Formula, Space group, System, Theory, Result
Ba8V7O22, C2/m, (0 0 1) slab, r2SCAN+U+rVV10, surface energy 0.7 J/m^2
TiRuGe, Ima2, -, DFT (r2SCAN), calculated density 8.28 g/cm3; E_compound − E_competing phases 7 meV/atom; energy of cohesion 5.68 eV per atom; total density of states (TDOS) at EF 0.30 per eV per atom